DFT results

Within r2SCAN, Au_i in rutile GeO2 (in the lowest form on its migration path) (remark: not checked against measurements) is found to have a charge-state +3 relaxation volume, Fermi level pinned to the valence band edge of 26.1 Å^3 and a defect relaxation volume in charge state +3 at EF = E_CBM of 50.8 Å^3.
In_i in c-BN (in the lowest form on its migration path) was studied in r2SCAN (remark: not checked against measurements), where its charge-state +1 relaxation volume, Fermi level pinned to the valence band edge equals 27.0 Å^3 and its defect relaxation volume in charge state +1 at EF = E_CBM equals 27.6 Å^3.
Within DD-r²SCAN, a vanadium-on-silicon substitution complexed with an aluminum-on-silicon substitution in 4H-SiC (#186) (in its lowest form at each charge) (remark: the pair may not be bound; not checked against measurements) is found to have a charge-state -2 relaxation volume, Fermi level pinned to the valence band edge of 10.4 Å^3, a defect relaxation volume in charge state -2 at EF = E_CBM of 9.4 Å^3, a gradient of formation energy against tensile biaxial strain, (001) plane, charge -2, p-type limit (EF at VBM) of -254 meV/%, a strain sensitivity of the defect formation energy under [100] uniaxial tensile stress, signed minimum over orientations (q = -2, Fermi level at VBM) of -102 meV/% and a maximum strain derivative of the defect formation energy over orientations, uniaxial tension along [100], charge state -2, Fermi level at the VBM of -99 meV/%.
Within HSE06, Sn on In's site next to interstitial O in bixbyite In2O3 (Ia-3) (in its lowest form at each charge) (remark: not checked against measurements) is found to have a charge-state -1 relaxation volume, Fermi level pinned to the valence band edge of 5.7 Å^3, a defect relaxation volume in charge state -1 at EF = E_CBM of -0.2 Å^3, a lower bound over defect orientations of the formation energy change per unit tensile biaxial strain in the (001) plane, charge -1, Fermi level at VBM of -69 meV/%, a (dE_f/dε_∥)_max over orientations, (001) biaxial strain, tension positive, q = -1, EF = E_VBM of -58 meV/%, a strain sensitivity of the defect formation energy under [110] uniaxial tensile stress, signed minimum over orientations (q = -1, Fermi level at VBM) of -59 meV/% and a maximum strain derivative of the defect formation energy over orientations, uniaxial tension along [110], charge state -1, Fermi level at the VBM of 20 meV/%.